Simulation summary

A Ca-on-In substitution in zinc-blende InP (defects of charge -1 at 1 × 10²⁰ cm⁻³, no scattering by free electrons or holes) was studied in PBEsol (partly with r2SCAN force constants) + T-matrix and Boltzmann transport (remark: the same calculation in r2SCAN missed its lab check on dopants that give free carriers; the defect's scattering is probably a little low), where its κL (300 K, boundary MFP 20 nm) equals 3.43 W/(m·K), its κL (300 K, boundary MFP 100 nm) equals 6.70 W/(m·K) and its κL (300 K, boundary MFP 1000 nm) equals 11.1 W/(m·K). Within HSE06 (partly with r2SCAN force constants) + T-matrix and Boltzmann transport, a La-on-C substitution in 4H-SiC (4H stacking, hexagonal C position, Q = -1, La relaxed off-centre, free-carrier scattering not included, N_def = 1·10²⁰ cm⁻³, orientation-averaged) (remark: the same calculation in r2SCAN missed its lab check on dopants that give free carriers; the defect's scattering is probably a little low; from a small supercell, whose images affect the defect strongly) is found to have a κL (300 K, boundary MFP 20 nm) of 21.2 W/(m·K), a κL (300 K, boundary MFP 100 nm) of 38.8 W/(m·K) and a κL (300 K, boundary MFP 1000 nm) of 57.7 W/(m·K). A Nb-on-In substitution in ZnInGaO4 (space group R3m, No. 160) (ordered structure, charge state +2, phonon-carrier scattering neglected, directionally averaged) was studied in PBEsol (partly with r2SCAN force constants) + T-matrix and Boltzmann transport (remark: the same calculation in r2SCAN missed its lab check on dopants that give free carriers; the defect's scattering is probably a little low; the change in the bonds probably reaches beyond the atoms calculated; the real, disordered material conducts heat much less well), where its κ_lat(300 K) at a defect concentration of 1×10¹⁷ cm⁻³ equals 23.2 W/(m·K), its lattice thermal conductivity at room temperature for a defect concentration of 1 × 10¹⁸ cm⁻³ equals 23.1 W/(m·K), its κL at room temperature with 1 × 10¹⁹ defects/cm³ equals 22.4 W/(m·K), its lattice contribution to the thermal conductivity at room temperature with 1 × 10²⁰ defects per cm³ equals 18.7 W/(m·K) and its κL at room temperature with 1 × 10²¹ defects/cm³ equals 11.4 W/(m·K). Within r2SCAN + T-matrix and Boltzmann transport, a Mg-on-Be substitution in α-BeO (neutral, defect concentration 1 × 10²⁰ cm⁻³) (remark: this method missed its lab check) is found to have a lattice thermal conductivity perpendicular to the c axis at room temperature of 198 W/(m·K) and a c-axis lattice thermal conductivity κL at room temperature of 203 W/(m·K). Interstitial Na in diamond-cubic Ge (space group Fd-3m) (charge +1, no free-carrier scattering, 1e20 defects/cm³) was studied in PBEsol (partly with r2SCAN force constants) + T-matrix and Boltzmann transport (remark: the same calculation in r2SCAN missed its lab check on dopants that give free carriers; the host's gap nearly or wholly closes in this functional), where its κL (300 K, boundary MFP 20 nm) equals 5.73 W/(m·K), its κL (300 K, boundary MFP 100 nm) equals 11.5 W/(m·K) and its κL (300 K, boundary MFP 1000 nm) equals 21.9 W/(m·K). Within HSE06 (partly with r2SCAN force constants) + T-matrix and Boltzmann transport, a Mg-on-In substitution in cubic InAs (space group F-43m, No. 216) (charge state -1, free-carrier scattering neglected) (remark: the same calculation in r2SCAN missed its lab check on dopants that give free carriers; the defect's scattering is probably a little low; the change in the bonds probably reaches beyond the atoms calculated) is found to have a κ_lat(300 K) at a defect concentration of 1×10¹⁷ cm⁻³ of 27.2 W/(m·K), a lattice thermal conductivity at room temperature for a defect concentration of 1 × 10¹⁸ cm⁻³ of 27.1 W/(m·K), a κL at room temperature with 1 × 10¹⁹ defects/cm³ of 26.0 W/(m·K), a lattice contribution to the thermal conductivity at room temperature with 1 × 10²⁰ defects per cm³ of 19.6 W/(m·K) and a κL at room temperature with 1 × 10²¹ defects/cm³ of 9.13 W/(m·K). An In-on-Al substitution in AlSb (space group F-43m, No. 216) (neutral charge state) was studied in HSE06 (partly with r2SCAN force constants) + T-matrix and Boltzmann transport (remark: the same calculation in r2SCAN missed its lab check), where its κ_lat(300 K) at a defect concentration of 1×10¹⁷ cm⁻³ equals 68.4 W/(m·K), its lattice thermal conductivity at room temperature for a defect concentration of 1 × 10¹⁸ cm⁻³ equals 67.1 W/(m·K), its κL at room temperature with 1 × 10¹⁹ defects/cm³ equals 58.3 W/(m·K), its lattice contribution to the thermal conductivity at room temperature with 1 × 10²⁰ defects per cm³ equals 34.0 W/(m·K) and its κL at room temperature with 1 × 10²¹ defects/cm³ equals 13.6 W/(m·K). Within PBEsol (partly with r2SCAN force constants) + T-matrix and Boltzmann transport, In on Al's site in zinc-blende AlAs (space group F-43m) (neutral, 1e20 defects/cm³) (remark: the same calculation in r2SCAN missed its lab check) is found to have a lattice thermal conductivity at room temperature with defect scattering from the mass difference only of 35.8 W/(m·K) and a lattice thermal conductivity κL at room temperature including only the force-constant perturbation of the defect of 59.8 W/(m·K). Within r2SCAN + T-matrix and Boltzmann transport, Cl on O's site in beta-Ga2O3 (space group C2/m) (threefold (two octahedral Ga neighbors) O site, charge +1, no free-carrier scattering, 1e20 defects/cm³, averaged over directions) (remark: this method missed its lab check on dopants that give free carriers) is found to have a lattice thermal conductivity at room temperature with defect scattering from the mass difference only of 18.5 W/(m·K). Within PBEsol (partly with r2SCAN force constants) + T-matrix and Boltzmann transport, a Cl-on-N substitution in wurtzite GaN (space group P63mc, No. 186) (defect charge +2, conc. 1E20 cm-3, w/o free-carrier scattering, directional avg.) (remark: the same calculation in r2SCAN missed its lab check on dopants that give free carriers; the defect's scattering is probably a little low) is found to have a lattice thermal conductivity κL at room temperature including only the force-constant perturbation of the defect of 120 W/(m·K). Within HSE06 (partly with r2SCAN force constants) + T-matrix and Boltzmann transport, a C-on-O substitution in bixbyite In2O3 (space group Ia-3, No. 206) (q = +4, C relaxed off-site to a vacancy–interstitial-like geometry, no electron–phonon scattering, defect density 1e20 cm⁻³) (remark: the same calculation in r2SCAN missed its lab check on dopants that give free carriers; the defect's scattering is probably a little low; the change in the bonds probably reaches beyond the atoms calculated; rough, as an atom is too loosely held to be harmonic) is found to have a κL (300 K, boundary MFP 20 nm) of 2.94 W/(m·K), a κL (300 K, boundary MFP 100 nm) of 4.28 W/(m·K) and a κL (300 K, boundary MFP 1000 nm) of 6.71 W/(m·K). A B-on-Zn substitution in wurtzite ZnO (direction-averaged, defect charge +1, carrier-phonon scattering not included) was studied in HSE06 (partly with r2SCAN force constants) + T-matrix and Boltzmann transport (remark: the same calculation in r2SCAN missed its lab check on dopants that give free carriers; the defect's scattering is probably a little low), where its κ_lat(300 K) at a defect concentration of 1×10¹⁷ cm⁻³ equals 54.1 W/(m·K), its lattice thermal conductivity at room temperature for a defect concentration of 1 × 10¹⁸ cm⁻³ equals 53.9 W/(m·K), its κL at room temperature with 1 × 10¹⁹ defects/cm³ equals 52.0 W/(m·K), its lattice contribution to the thermal conductivity at room temperature with 1 × 10²⁰ defects per cm³ equals 40.2 W/(m·K) and its κL at room temperature with 1 × 10²¹ defects/cm³ equals 17.7 W/(m·K).